Computed values

- Ti2W10AlCu3 [Fmm2]: EAM (force field) bulk modulus 240 GPa
- (10-10) Sc3RhNi2Sn3 surface [P-62m], 18.8 Å slab: r²SCAN calculated band gap 0.0 eV
- Sc2CuS [Cmcm], (110) surface, 10.5 Å film: r2SCAN+D3(BJ)-ATM density of states within about 0.2 eV of the Fermi level 0.662 states/eV per atom
- (10-10) Ti6In2N surface [P-3m1], 20.4 Å slab: r2SCAN+D3(BJ)-ATM surface energy 1.9 J/m2